Computed values

B3LYP-D4/C-PCM with no outer waters predicts that [AsO<sub>3</sub>(C<sub>2</sub>H<sub>4</sub>NO<sub>2</sub>)]²⁻(aq) (distorted tetrahedral, singlet, ligand bound by 1 amine N; ligand, in any protonation state: glycinate) has a bond length d(As–N) to the amine donor of 2.026 Å and an As–oxo bond length of 1.673 Å.